Calculated properties

| Crystal | Symmetry | Case | Theory | Remark | Highest optical phonon frequency at Γ [1/cm] | lab value |
|---|---|---|---|---|---|---|
| B2 TiRu | Pm-3m | -4.5% uniaxial strain along [111] | DFT (r2SCAN) | without LO-TO splitting | 262 | - |
| InPS<sub>2</sub>Se<sub>2</sub> | C2 | - | DFT (r2SCAN) | without LO-TO splitting | 540 | - |
| TaMoCoPt | Pmmm | - | DFT (r2SCAN) | without LO-TO splitting | 248 | - |
| K<sub>3</sub>ClBr<sub>2</sub> | P-3m1 | - | DFT (r2SCAN) | without LO-TO splitting | 168 | - |
| SiSn | P-6m2 | +2% biaxial strain in the (0001) plane | DFT-PBEsol | without LO-TO splitting | 428 | - |
| Mn3CdN | Pm-3m | on the lattice of Mn3ZnN | DFT-PBEsol | without LO-TO splitting | 650 | - |
| LuTiNO2 | I212121 | - | DFT (r2SCAN) | without LO-TO splitting | 883 | - |
| SnCoLa<sub>3</sub> | Pm-3m | biaxial ε<sub>∥</sub> = -1.6%, (111) plane | DFT (r2SCAN) | without LO-TO splitting | 132 | - |
| Cu<sub>4</sub>Nb | I4/m | - | PET-OMat-S (machine-learned potential) | without LO-TO splitting | 237 | - |
| Al<sub>3</sub>V | Pm-3m | 12 GPa | HISS | without LO-TO splitting | 437 | - |
| GeTe | Cmcm | - | vdW-DF-C09 | doubtful: it relaxed to a cell whose proportions differ from the given one's by over 8%; without LO-TO splitting | 267 | GeTe (rhombohedral, R3m): highest zone-centre phonon 122 cm⁻¹ (A1 mode, Raman) |
| TiNbTa4 | F-43m | - | MACE-MPA-0 (machine-learned potential) | without LO-TO splitting | 197 | - |
| Na2SrSnCl6 | R3 | - | B3LYP+SOC | without LO-TO splitting | 214 | - |
| BaWAs3 | C2/m | at 1.5 GPa | PET-OMAD-S (machine-learned potential) | without LO-TO splitting | 288 | - |
| Rb<sub>2</sub>Te<sub>5</sub> | C2/m | - | DFT-PBEsol | without LO-TO splitting | 148 | - |
| ZrHf<sub>2</sub>S<sub>3</sub>Te<sub>3</sub> | P3m1 | - | r2SCAN+rVV10 | without LO-TO splitting | 311 | - |
| Li<sub>2</sub>KCsSe<sub>2</sub> | P4mm | - | DFT-PBEsol | without LO-TO splitting | 360 | - |
| GaPt<sub>2</sub>TiSr | I-4m2 | - | DFT-PBEsol | without LO-TO splitting | 249 | - |
| ZrRhPdAu | Pmmm | +1.6% uniaxial strain along [010] | PET-MAD-S 1.6 (machine-learned potential) | without LO-TO splitting | 189 | - |
| Zn<sub>6</sub>CuV | P4/mmm | - | HISS | without LO-TO splitting | 271 | - |
| PtSnGe | F-43m | - | DFT-PBEsol | without LO-TO splitting | 159 | - |
| Au<sub>2</sub>ScBa | P4/mmm | - | PET-OMat-S (machine-learned potential) | without LO-TO splitting | 161 | - |
| AlWS<sub>4</sub> | Cmmm | strained +1.8% in shear between [100] and [001] | optPBE-vdW | without LO-TO splitting | 423 | - |
| BaAgO2 | P4/mmm | - | DFT-PBEsol | without LO-TO splitting | 490 | - |
| CuCo<sub>2</sub>Nb<sub>3</sub> | P-3m1 | +1% uniaxial strain parallel to [11-20] | MACE-MPA-0 (machine-learned potential) | without LO-TO splitting | 247 | - |
| N<sub>4</sub>S<sub>5</sub> | P2<sub>1</sub> | - | r2SCAN+D3(BJ) | without LO-TO splitting | 1469 | - |
| Al<sub>2</sub>Co<sub>5</sub>La | I4/mmm | - | PET-OMat-S (machine-learned potential) | without LO-TO splitting | 368 | - |
| Ta<sub>2</sub>YLuO<sub>8</sub> | P2 | - | DFT-PBEsol | without LO-TO splitting | 803 | - |
| BaCaIrAgN | Imma | - | DFT-PBEsol | without LO-TO splitting | 880 | - |
| NiCo<sub>3</sub>GeSi<sub>3</sub> | R3 | - | PET-OMat-S (machine-learned potential) | without LO-TO splitting | 406 | - |
| 2H-BaNiO3 | P63/mmc | -3% uniaxial strain along [0001], other dimensions held | HISS+SOC | without LO-TO splitting | 725 | - |
| Mo<sub>5</sub>Al | Cmmm | - | EAM (force field) | without LO-TO splitting | 305 | - |